PBE0-D3(BJ) predicts that the gas-phase reaction Cu(nacnac) → Cu + nacnac (nacnac: N,N'-dimethyl-2,4-pentanediiminato) has a Cu-N bond length to the leaving ligand in the reactant of 1.844 Å, a sum of Wiberg-Mayer bond orders to the leaving ligand of 0.78, a QTAIM charge of the leaving ligand in the reactant of -0.56 e and an electronic dissociation energy to frozen fragments of 388 kJ/mol.
PBE0-D3(BJ) gives the gas-phase reaction Cu(hfac)(py) → Cu(hfac) + pyridine (hfac: hexafluoroacetylacetonato, py: pyridine) a Cu-N bond length to the leaving ligand in the reactant of 1.888 Å, a sum of Wiberg-Mayer bond orders to the leaving ligand of 0.36, a relaxed force constant (1/compliance constant) of the scissile bond of 175 N/m, a QTAIM charge of the leaving ligand in the reactant of 0.13 e and an electronic dissociation energy to frozen fragments of 190 kJ/mol.